Simulation summary

Calculations on tetragonal PbSeSnTe in P4/mmm, no. 123 (-1% [110] uniaxial strain) with PBEsol yield an elastic strain energy of 1.327 meV atom⁻¹ and a σ (uniaxial, tension positive) of -1.416 GPa.